Computed values

FrPb2F5 in I4/mmm / HSE (remark: doubtful) / me*: 0.77 mₑ
Ag2ScBO4 in I-4, [100]–[001] shear strain: +3.6% / r²SCAN (remark: without LO-TO splitting) / maximum zone-center phonon frequency (no LO-TO splitting): 859 cm⁻¹
AgGaGeSeS3 in P1, lattice parameters set to NaGaGeSeS3 values / r2SCANh / theoretical smallest direct gap: 2.685 eV
PdNi2Al in P4/mmm, -1% uniaxial strain along [001] / EAM (force field) / lowest optical phonon frequency at Γ (imaginary shown as negative): 123.7 cm⁻¹
intermetallic Ti2RuRh in Fm-3m / GGA-PBEsol / volume: 14 Å³ per atom
Hf2ZrSe4Te2 in P3m1, under 3 GPa / r2SCAN+rVV10 / lowest optical phonon frequency at Γ (imaginary shown as negative): 25.48 cm⁻¹
Bi2SiO5 in Cmc2_1 / HSE / formation energy per atom: -1.8 eV atom⁻¹
Al4P3As in I-42m, ε_[001] = +2.4%, uniaxial / r²SCAN / volume: 21 Å³ per atom
intermetallic NiRu2Al3 in P-3m1 / DFT-LDA / formation energy per atom: -0.7 eV atom⁻¹
Sn2Si3C4Ge in R3m, at 1.5 GPa / r²SCAN / ΔV/V: -1.034 %
SiTe2 in I-42d / GGA-PBEsol / volume: 32 Å³ per atom
intermetallic AlNb2Ru3 in P4/mmm / PET-OMat-S (machine-learned potential) / formation energy per atom: -0.4 eV atom⁻¹
ScZr4TaSi4 in P4/m / HSE / theoretical energy band gap: 0.0 eV
Pb2GeSn in P3m1, biaxial ε∥ = -2.4%, (0001) plane / r²SCAN / density of states N(E) averaged over approximately EF ± 0.2 eV: 0.149 states/eV per atom / ΔE vs. the undeformed cell: 10.25 meV atom⁻¹ / average in-plane stress (tensile positive): -2.081 GPa
LuGaCO in R-3m / r²SCAN / volume: 13 Å³ per atom
intermetallic RuPt2 in P-3m1 / SevenNet-0 (machine-learned potential) / volume: 15 Å³ per atom